DFT results

hexagonal BPrPt4 [P6/mmm] by r2SCAN -> volume per atom 16.6 Å^3/atom
Ca2AgBi [P4/mmm] by r2SCAN+rVV10 -> volume per atom 27.2 Å^3/atom
orthorhombic B4Co2Sc [Immm] by r2SCAN -> volume per atom 8.7 Å^3/atom
NiPt [Cm] by r2SCAN -> volume per atom 13.2 Å^3/atom
tetragonal Co4Ge3InLa2 [P-4m2] by r2SCAN -> volume per atom 18.4 Å^3/atom
trigonal H12Ra3Rh2 [P-3m1] by r2SCAN -> volume per atom 14.6 Å^3/atom
tetragonal Al3AuLa2Zn4 [P-4m2] by r2SCAN -> volume per atom 20.1 Å^3/atom
monoclinic AsBaKS4 [P21/m] by r2SCAN+rVV10 -> volume per atom 28.1 Å^3/atom
SrCoSb2 [P21/m] by r2SCAN+rVV10 -> volume per atom 25.8 Å^3/atom
HgCdI4 [P-4m2] by r2SCAN+rVV10 -> volume per atom 40.5 Å^3/atom
YPd5Si [P4/mmm] by r2SCAN -> volume per atom 16.3 Å^3/atom
tetragonal SnTiV2 [P42/mmc] by r2SCAN -> volume per atom 16.8 Å^3/atom
orthorhombic SnSr6Zn2 [Immm] by r2SCAN -> volume per atom 38.0 Å^3/atom
rhombohedral Cl9Cs3Gd2 [R-3c] by r2SCAN+rVV10 -> volume per atom 31.6 Å^3/atom
orthorhombic CaCu2GaZn [Imm2] by r2SCAN -> volume per atom 17.5 Å^3/atom
tetragonal Au2CaPd [P4/mmm] by r2SCAN -> volume per atom 18.4 Å^3/atom